Calculated properties

beta-tridymite SiO2 [P63/mmc] (+1.5% shear strain between [11-20] and [0001]) was studied in r2SCAN, where its E_strained − E_unstrained equals 0.632 meV atom⁻¹ and its τ_shear equals 0.740 GPa.
Within LDA, Ca3GeO5 [P-43m] (-1.5% biaxial strain in the (001) plane) is found to have an E_strained − E_unstrained of 1.877 meV atom⁻¹ and an average in-plane normal stress (+ tensile, − compressive) of -1.471 GPa.